Simulation summary

transition-state theory on HSE06-D3(BJ)//r²SCAN+rVV10 gives the reaction PHC(CH3)3* → PH* + H* + CH2C(CH3)2(g) (β-hydride elimination; the group's β H atom goes to a surface Si atom that is three or more bonds from its site) at the two atoms of one dimer (Si-PHC(CH3)3 and Si-H) on Si(001)-(2×1), bare except at the reaction site (slab model with a 2.36 nm² lateral cell) (remark: not checked against measurements; the surface rearranged as it relaxed) a log10(k/s⁻¹) at 400 °C of -0.8, a log10(k/s⁻¹) at 600 °C of 2.4, a log10(k/s⁻¹) at 800 °C of 4.5 and a log10(k/s⁻¹) at 1000 °C of 5.9. transition-state theory on RPBE//r²SCAN+rVV10 gives the reaction Ge (second layer) + Si (top layer) → Ge (top layer) + Si (second layer) (direct exchange between the top two layers; the two bonded atoms swap places directly, with no adatom or vacancy to help) on bare Si(001)-(2×1) surface, biaxial strain +1.5% (slab model with a 2.44 nm² lateral cell) (remark: not checked against measurements; a bare dimer is flat rather than buckled in some state; a higher saddle may lie on the way; on this stretched face a flat dimer may be lower) a log10(k/s⁻¹) at 400 °C of 1.0, a log10(k/s⁻¹) at 600 °C of 3.8, a log10(k/s⁻¹) at 800 °C of 5.7 and a log10(k/s⁻¹) at 1000 °C of 6.9. transition-state theory on RPBE//r²SCAN+rVV10 gives the etch step (*O)3Si(OH) + H2O(g) + H2O(g) → (*O)2Si(OH)2 + *OH + H2O(g) (H2O breaking the Si-O back bond, with a second H2O as the proton's relay) on α-cristobalite SiO2(101) with 4.9 single silanols per nm² (1.63 nm² cell) (remark: r2SCAN+rVV10 missed its lab check on barriers; a higher saddle may lie on the way; the products lie above the transition state) a log10 of the kinetic constant in s⁻¹ for the adsorbed molecule passing over the barrier at 25 °C of -17.9, a log10 of the kinetic constant in s⁻¹ for the adsorbed molecule passing over the barrier at 250 °C of -5.0 and a log10 of the kinetic constant in s⁻¹ for the adsorbed molecule passing over the barrier at 600 °C of 1.9.